Calculated properties

1. CdZn3Mg2O6 (Cm): DFT-LDA average volume per atom 12.1 Å³ per atom